Simulation summary

| crystal | system | functional | product-state bond length of the newly formed Si–Si bond [angstrom] | new Cl-Si bond length in the product [angstrom] |
|---|---|---|---|---|
| 2×1-reconstructed clean Si(001) surface at +1.5% biaxial in-plane strain | reaction SiH2Cl2(g) → SiH2Cl* + Cl* (dissociative adsorption; the two halves go to the two atoms of one dimer) at whichever two nearby dimer atoms give the lowest path (bare Si and bare Si), 2.44 nm² surface cell | r2SCAN+rVV10 | 2.33 | 2.08 |